Simulation summary

Q: What does r²SCAN+rVV10 give for a 2D form of HfZrTiS6?
A: The E_vac − E_VBM is 6.54 eV.

Q: What does PBEsol give for the (010) laurionite-type HPbOI surface (thickness t = 4.2 Å)?
A: The E_vac − E_VBM is 5.41 eV.

Q: What does PBEsol give for the (100) CsCuS surface in Cmcm (thickness t = 5.3 Å)?
A: The E_vac − E_VBM is 2.10 eV.

Task: estimate the r²SCAN+D3(BJ)-ATM result for the (100) surface of SrYSe2F in P4/nmm (8.1 Å film).
Answer: E_vac − E_VBM 4.62 eV